First-principles data

formula & symmetry & system & functional & remark & result \\
\hline
tetragonal W4Mn & I4/m & (100) facet, 10.3 Å thick & r2SCAN+rVV10 & - & density of states within about 0.2 eV of the Fermi energy 0.640 states/eV per atom; spin polarization around the Fermi energy -0.46 %; max. atomic spin moment m_s 3.651 μB \\
Ta2Ti3C5 & R-3m & neutral C vacancy (next to 6 Ti), 40-atom cell, from the pure elements & HSE06 & doubtful: it includes the strain energy of another functional's geometry & E_f 0.98 eV \\
monoclinic ordered Zn0.5Hg0.5Se0.5Te0.5 & C2 & - & HSE06 & doubtful: it includes the strain energy of another functional's geometry & mixing enthalpy with respect to I-42m Hg2SeTe and I-42m Zn2SeTe 9.576 meV atom⁻¹ \\
orthorhombic K2TeI2Br2 & Fmmm & - & SCAN & - & calculated band gap E_g 1.60 eV \\
orthorhombic ordered In0.5Ga0.5P0.25As0.75 & Fmm2 & neutral As-on-P antisite, vs. pure elements, 32 atoms/cell & r²SCAN & - & E_f 0.04 eV \\
orthorhombic Cu6Zn5Al & Cmmm & - & r2SCAN+rVV10 & - & E_f -0.14 eV atom⁻¹ \\
rhombohedral CoSnF6 & R-3 & (10-10) facet, 6.0 Å thick & GGA-PBEsol & - & E_vac − E_VBM 6.93 eV \\
Co3Ag2Al3 & C2 & neutral Al-on-Ag antisite (next to 2 Ag, 5 Al and 5 Co), 32-atom cell & PBEsol+DMFT & - & largest long-lived d-shell local moment in the paramagnetic state 1.002 μB; largest equal-time local magnetic moment of any d shell 1.594 μB \\